At the r2SCAN+rVV10 level, MnGeAsO (space group P4/nmm) shows a field gradient Vzz (O) of -0.01 ×10²¹ V/m². At the r²SCAN level, LiCdSbF6 (space group P312) shows a field gradient Vzz (Li) of -0.059 ×10²¹ V/m², a field gradient's asymmetry (Li) of 0.00, a quadrupole coupling size (Li) of 0.057 MHz, a highest NQR line (Li) of 0.028 MHz, a field gradient Vzz (Cd) of 3.67 ×10²¹ V/m² and a field gradient's asymmetry (Cd) of 0.00. At the r²SCAN level, In2AuBaSi (space group No. 107) shows a field gradient Vzz (Ba) of 7.56 ×10²¹ V/m², a field gradient's asymmetry (Ba) of 0.00, a quadrupole coupling size (Ba) of 43.1 MHz, a highest NQR line (Ba) of 21.6 MHz, a field gradient Vzz (In) of -8.91 ×10²¹ V/m² and a field gradient's asymmetry (In) of 0.92. According to r²SCAN, HfGaAcO5 (space group No. 15) has a field gradient Vzz (Ga) of 3.02 ×10²¹ V/m², a field gradient's asymmetry (Ga) of 0.22, a quadrupole coupling size (Ga) of 12.5 MHz, a highest NQR line (Ga) of 6.30 MHz, a field gradient Vzz (Ac) of 60.2 ×10²¹ V/m² and a field gradient's asymmetry (Ac) of 0.23. According to r²SCAN, PdCa2Si (space group No. 38) has a field gradient Vzz (Pd) of -13.0 ×10²¹ V/m², a field gradient's asymmetry (Pd) of 0.24, a quadrupole coupling size (Pd) of 207 MHz, a highest NQR line (Pd) of 61.4 MHz, a field gradient Vzz (Si) of 1.02 ×10²¹ V/m² and a field gradient's asymmetry (Si) of 0.27. At the r²SCAN level, MnYLa2S5 (space group No. 36) shows a field gradient Vzz (Y) of -2.07 ×10²¹ V/m², a field gradient's asymmetry (Y) of 0.56, a field gradient Vzz (Mn) of 6.48 ×10²¹ V/m², a field gradient's asymmetry (Mn) of 0.29, a quadrupole coupling size (Mn) of 51.7 MHz and a highest NQR line (Mn) of 15.3 MHz. According to r²SCAN, GaAuCu2Se4 (space group No. 121) has a field gradient Vzz (Cu) of -0.55 ×10²¹ V/m², a field gradient's asymmetry (Cu) of 0.00, a quadrupole coupling size (Cu) of 2.93 MHz, a highest NQR line (Cu) of 1.47 MHz, a field gradient Vzz (Ga) of -1.38 ×10²¹ V/m² and a field gradient's asymmetry (Ga) of 0.00. At the r2SCAN+rVV10 level, C19H16FN3O (space group No. 2) shows a field gradient Vzz (O) of -17.0 ×10²¹ V/m², a field gradient's asymmetry (O) of 0.04, a quadrupole coupling size (O) of 10.6 MHz, a highest NQR line (O) of 3.16 MHz, a field gradient Vzz (F) of 27.1 ×10²¹ V/m² and a field gradient's asymmetry (F) of 0.26. According to r²SCAN, IrNiTe6 (space group No. 148) has a field gradient Vzz (Ni) of -1.34 ×10²¹ V/m², a field gradient's asymmetry (Ni) of 0.00, a quadrupole coupling size (Ni) of 5.25 MHz, a highest NQR line (Ni) of 2.62 MHz, a field gradient Vzz (Te) of -17.2 ×10²¹ V/m² and a field gradient's asymmetry (Te) of 0.59. According to r²SCAN, GaZnY2 (space group No. 123) has a field gradient Vzz (Y) of -0.11 ×10²¹ V/m², a field gradient's asymmetry (Y) of 0.33, a field gradient Vzz (Zn) of -0.92 ×10²¹ V/m², a field gradient's asymmetry (Zn) of 0.00, a quadrupole coupling size (Zn) of 2.72 MHz and a highest NQR line (Zn) of 0.816 MHz. According to r2SCAN+U, Ni3Fe2TiP6O24 (space group No. 146) has a field gradient Vzz (Ti) of 0.66 ×10²¹ V/m², a field gradient's asymmetry (Ti) of 0.00, a quadrupole coupling size (Ti) of 3.91 MHz and a highest NQR line (Ti) of 0.839 MHz. According to r²SCAN, NiK2IO6 (space group No. 12) has a field gradient Vzz (K) of 1.45 ×10²¹ V/m², a field gradient's asymmetry (K) of 0.53, a quadrupole coupling size (K) of 2.11 MHz, a highest NQR line (K) of 1.10 MHz, a field gradient Vzz (Ni) of -6.42 ×10²¹ V/m² and a field gradient's asymmetry (Ni) of 0.31. According to r²SCAN, CrFe7 (space group I4/mmm) has a field gradient Vzz (Cr) of 1.35 ×10²¹ V/m², a field gradient's asymmetry (Cr) of 0.00, a quadrupole coupling size (Cr) of 4.91 MHz and a highest NQR line (Cr) of 2.45 MHz. According to r²SCAN, Rh3NiB3 (space group No. 148) has a field gradient Vzz (B) of -0.59 ×10²¹ V/m², a field gradient's asymmetry (B) of 0.76, a quadrupole coupling size (B) of 0.575 MHz and a highest NQR line (B) of 0.314 MHz. At the r²SCAN level, ZrHfLi2O2N2 (space group No. 123) shows a field gradient Vzz (N) of -1.57 ×10²¹ V/m², a field gradient's asymmetry (N) of 0.46, a quadrupole coupling size (N) of 0.777 MHz and a highest NQR line (N) of 0.673 MHz. According to r²SCAN, CoMg2Sc (space group No. 99) has a field gradient Vzz (Sc) of 1.27 ×10²¹ V/m², a field gradient's asymmetry (Sc) of 0.00, a quadrupole coupling size (Sc) of 6.77 MHz, a highest NQR line (Sc) of 1.45 MHz, a field gradient Vzz (Co) of 2.74 ×10²¹ V/m² and a field gradient's asymmetry (Co) of 0.00.